{"formula": "C₇H₇N₃O₃", "sg": "No. 31", "xc": "r2SCAN+rVV10", "average net Bader charge per C atom [e]": 0.34, "average net Bader charge per H atom [e]": 0.15, "average net Bader charge per O atom [e]": -0.59, "average net Bader charge per N atom [e]": -0.57}